Simulation summary

Task: estimate the r2SCAN result for AcPdTaO6 (space group #163).
Answer: distance between the nearest tantalum and oxygen atoms 1.99 Å, distance between the nearest palladium and oxygen atoms 2.01 Å and distance between the nearest actinium and oxygen atoms 2.53 Å

Task: estimate the r2SCAN result for Ca3Ir2Ga3 (space group #62).
Answer: formation energy per atom -0.7 eV atom⁻¹